First-principles data

Sr4Mg3Zn2 (C2/m, monoclinic) by DFT (r2SCAN) → formation enthalpy -0.09 eV/atom
La6P5S (C2/m, monoclinic) by SOGGA (remark: doubtful: it includes the strain energy of another functional's geometry) → formation enthalpy -1.65 eV/atom
nitinol (Cmcm, orthorhombic) by mBEEF (remark: doubtful: it includes the strain energy of another functional's geometry) → formation enthalpy -0.44 eV/atom; vs expt.: TiNi (phase not stated): formation enthalpy = -66.53 kJ/mol (298 K)
CaFeC (P4/nmm, tetragonal) by optB86b-vdW (remark: doubtful: it includes the strain energy of another functional's geometry) → formation enthalpy -0.19 eV/atom
strontium zinc niobate (P-3m1, trigonal) by SCAN+rVV10 (remark: doubtful: it includes the strain energy of another functional's geometry) → formation enthalpy -3.11 eV/atom
Cd2SnGeP4 (I-4) by DFT-PBEsol → formation enthalpy -0.09 eV/atom
In2Ga3P4As (Imm2, orthorhombic) by DFT-PBEsol → formation enthalpy -0.30 eV/atom
MnPt2Sn4 (R-3m, rhombohedral) by PET-OMat-S (machine-learned potential) → formation enthalpy -0.36 eV/atom
Mg4Au2In (R-3m, rhombohedral) by DFT-PBEsol → formation enthalpy -0.39 eV/atom
Ca2LaYIr2Zn2 (C2, monoclinic) by DFT-PBEsol → formation enthalpy -0.45 eV/atom
La4AlIn3Se8 (Cm) by DFT (r2SCAN) → formation enthalpy -1.59 eV/atom
Cs2CdGeS3O (P1, triclinic) by DFT (r2SCAN) → formation enthalpy -1.20 eV/atom
ThCr2Si2-type TbFe2Ge2 by PET-OMat-S (machine-learned potential) → formation enthalpy -0.47 eV/atom
In2Al3GaSe6 (Cm, monoclinic) by rev-vdW-DF2 → formation enthalpy -0.61 eV/atom
Ca2CdAsSb (Cmc21, orthorhombic) by DFT (r2SCAN) → formation enthalpy -1.04 eV/atom
ordered Hf0.5Zr0.5N (Pmmn, orthorhombic) by DFT (r2SCAN) → formation enthalpy -2.00 eV/atom